Computed values

* ordered K0.75Li0.25NbO3 in R3m: DFT-LDA (remark: doubtful: it includes the strain energy of another functional's geometry) formation energy referenced to the R3c phases of LiNbO3 and KNbO3 33.75 meV atom⁻¹